First-principles data

transition-state theory on optB88-vdW//r2SCAN+rVV10 run on non-crystalline HfO2 with 6.7 surface OH groups per square nanometer, reaction O-H* + GaMe3 → O-GaMe2* + CH4 (GaMe3 = trimethylgallium) at a full inhibitor layer of aniline (bound by aniline + OH* → C6H6N* + H2O; 4.2 per nm²), 1.19 nm² periodic slab, gas held at 10 Pa (remark: not checked against measurements; one patch of a glass that a learned potential made; with estimated vibrations) finished: Arrhenius activation energy of the reaction from the adsorbed state (250 °C) = 1.35 eV, log10 of the rate constant of the reaction from the adsorbed state in s⁻¹ (250 °C) = -5.0, log10 of the reverse rate constant in s⁻¹ (250 °C) = -9.3, Arrhenius activation energy of desorption of the gaseous product (250 °C) = 0.07 eV, log10 of the rate constant of desorption of the gaseous product in s⁻¹ (250 °C) = 11.9, log10 of the reaction probability per collision (250 °C) = -16.0